Calculated properties

According to transition-state theory on rev-vdW-DF2//r2SCAN+rVV10, the reaction [C5H7O2]* + MoF6 → F* + [C5H7O2]MoF5* at a full inhibitor layer of acetylacetone (enol) (bound by Hacac → C5H7O2* + ½ H2; 2.7 per nm²) on bare W(110) surface (surface cell area 1.48 nm², p = 10 Pa) (remark: not checked against measurements; each molecule is taken to wait as the bound ion; from a constrained structure, not a true saddle; its electronic state is in doubt; the adsorbed precursor is ionized, so this holds only at about one per cell; with estimated vibrations) has a log10 k$_{fwd}$ (k$_{fwd}$ in s⁻¹, adsorbed reactant) at 400 °C of 2.5.
At the r2SCAN+rVV10 level, lone strontium adatom on suspended monolayer 1H-MoS$_{2}$ with one Mo and three of its coordinating S atoms missing, cut from the upper surface (TS for passing through the sheet) shows an E$_{def}$(sheet) of 2.45 eV.